Simulation summary

α-CaF2, O-vacancy pair (O_F–V_F), defect charge of 0 | r²SCAN | Ca Bader charge (mean of 2 atoms, 2.0 Å from defect centre) 1.64 e | F Bader charge (mean of 4 atoms, 2.8 Å from defect centre) -0.85 e | F Bader charge (mean of 4 atoms, 3.2 Å from defect centre) -0.84 e | Ca Bader charge (mean of 2 atoms, 3.2 Å from defect centre) 1.66 e | Ca Bader charge (mean of 2 atoms, 3.4 Å from defect centre) 1.67 e | Q_F (Bader, single atom at r = 3.7 Å from the defect centre) -0.85 e